At the DFT-PBEsol level, Sn substituting for Mo in scheelite-type BaMoO4 [I41/a] (1 in 8) shows a total magnetization of the cell of 2 μ_B and a maximum spin magnetic moment on a single atom of 0.362 μ_B.
At the BEEF-vdW level, the Y(La) defect (17-fold site) in La3Ru2Zn9 [C2/m, No. 12] (substituted fraction x = 1/6) shows a mean density of states in a window of roughly ±0.4 eV centred on EF of 0.650 states/eV per atom.
According to DFT-r2SCAN, the (0001) surface of La2Pd6P [R-3m] (5.7 Å film) has a mean NN distance of 2.470 Å, a height difference between the highest and lowest nuclei in the film of 3.043 Å and a min. internuclear distance of 2.339 Å.
At the DFT-HSE06 level, the V(Zn)^{×} defect (14-fold site) in Rh2AgZn3 [Cmmm, No. 65] (24 atoms per supercell, pure elements as reference) (remark: doubtful: it includes the strain energy of another functional's geometry) shows a defect formation energy of 2.63 eV.
According to DFT-HSE06, B2 CoAl [Pm-3m] has a mean density of states in a window of roughly ±0.4 eV centred on EF of 0.255 states/eV per atom.
At the DFT-r2SCAN level, Sr2Zn4AlSn3 [P-4m2, No. 115] shows an average volume per atom of 23.2 A^3/atom.
At the r2SCAN+D4 level, the As(Te) defect in Hg3Te2Cl2 [I213, No. 199] (substituted fraction x = 1/8) shows a total magnetization of the cell of 1 μ_B and a maximum spin magnetic moment on a single atom of 0.333 μ_B.
According to HISS, the (010) surface of LiLa2NbO6 [P21/c] (11.5 Å film) (remark: doubtful: it includes the strain energy of another functional's geometry) has a surface formation energy of 1.10 J/m2.
At the DFT-r2SCAN level, the Co(Ni) defect (site 5 of 5) in MnFeNi6 [P4/mmm, No. 123] (Co doping level: 8.33%) shows a mean density of states in a window of roughly ±0.4 eV centred on EF of 0.564 states/eV per atom, a spin polarization near EF of -43.34 %, a total magnetization of the cell of 22.1 μ_B and a maximum spin magnetic moment on a single atom of 3.607 μ_B.
According to DFT-r2SCAN, the (100) surface of NbPd2 [I4/mmm] (5.0 Å film) has a mean density of states in a window of roughly ±0.2 eV centred on EF of 0.622 states/eV per atom.
At the DFT-PBEsol level, the Ir(W) defect in barium tungstate [C2/c, No. 15] (substituted fraction x = 1/4) shows a substitution energy E_sub of 8.24 eV.
At the DFT-HSE06 level, the Zn(Al) defect (next to 4 Al, 2 Ir and 6 Pt) in IrPt2Al3 [Fmmm, No. 69] (substituted fraction x = 1/12) shows a substitution energy E_sub of 0.80 eV.
At the r2SCAN+SOC level, the (100) facet of GaAl4As2Sb3 [I-4m2, No. 119] (slab thickness = 4.2 Å) (remark: doubtful: it includes the strain energy of another functional's geometry) shows a surface formation energy of 0.55 J/m2.
At the optB86b-vdW level, the Bi(Au) defect (6-fold site) in Ni3Au3Te8 [R-3m, No. 166] (substituted fraction x = 1/6) shows a mean density of states in a window of roughly ±0.4 eV centred on EF of 0.632 states/eV per atom.
According to DFT-r2SCAN, the S(Br) defect (next to 2 Ca) in Rb2CaBr4 [C2/m, No. 12] (substituted fraction x = 1/20) has a substitution energy E_sub of 2.65 eV.
At the DFT-r2SCAN level, Hf2Zr4CoIn2 [Amm2, No. 38] shows a ρ_calc of 8.791 g cm⁻³, a mean NN distance of 2.822 Å, an a-axis length of 3.371 Å, a cell parameter along the b axis of 13.99 Å, a unit cell dimension c of 8.093 Å and an average distance between Zr and its 2 nearest neighbours of 2.692 Å.
At the DFT-PBEsol level, the (111) facet of Ti6CSb2 [Fm-3m, No. 225] (slab thickness = 14.3 Å) shows an electron work function of 4.04 eV.
At the DFT-HSE06 level, the (100) facet of NbNiGe [Pnma, No. 62] (slab thickness = 6.2 Å) (remark: doubtful: it includes the strain energy of another functional's geometry) shows a surface formation energy of 2.90 J/m2.
At the v2-sregTM level, SbAgSe2 [R-3m] shows a mean density of states in a window of roughly ±0.4 eV centred on EF of 0.126 states/eV per atom.
According to N12, the Li(C) defect in SiC2N4 [Pn-3m, No. 224] (substituted fraction x = 1/16) has a calculated largest gap near EF of 3.094 eV and a calculated occupied-unoccupied gap of 0.000 eV.
At the DFT-PBEsol level, the (11-20) facet of CrTiHfN3 [P3m1, No. 156] (slab thickness = 4.6 Å) (remark: not the ground state) shows an electron work function of 3.80 eV.
At the DFT-r2SCAN level, the Ga(Si) defect in Ni6SiS2 [I4mm, No. 107] (substituted fraction x = 1/4) shows a mean density of states in a window of roughly ±0.4 eV centred on EF of 0.603 states/eV per atom.
At the DFT (LDA) level, HfTi2CrC4 [C2/m, No. 12] (remark: doubtful: it includes the strain energy of another functional's geometry) shows an enthalpy of formation of -0.65 eV per atom.
According to DFT-PBEsol, FeSi-type PtAl (remark: doubtful) has a mean density of states in a window of roughly ±0.4 eV centred on EF of 0.198 states/eV per atom.